HSE06 gives monoclinic Ag10PtPd (C2/m, No. 12) a density of electronic states g(E) within roughly 0.4 eV on either side of the Fermi level of 0.221 states/eV per atom, an ω_max(Γ) of the simulation cell of 171.1 cm-1 and an E_mix (ref. PdAg5 and PtAg5, both Cmmm) of -2.521 meV/atom.

HSE06 gives trigonal NbRu2Zr3N6 (P3m1, No. 156) a density of electronic states g(E) within roughly 0.4 eV on either side of the Fermi level of 0.172 states/eV per atom.

PBEsol gives orthorhombic Pt2Ta (Cmcm, No. 63) a density of electronic states g(E) within roughly 0.4 eV on either side of the Fermi level of 0.472 states/eV per atom.

rVV10 gives trigonal Mo3ZrS5Te3 (P3m1, No. 156) a density of electronic states g(E) within roughly 0.4 eV on either side of the Fermi level of 0.295 states/eV per atom, an electron spin polarization in an energy window around EF of 11.08 %, a shear modulus (VRH average) of 18.49 GPa, an E_VRH of 49.02 GPa, a stiffness matrix element C11 of 104.8 GPa and a stiffness matrix element C12 of 62.73 GPa.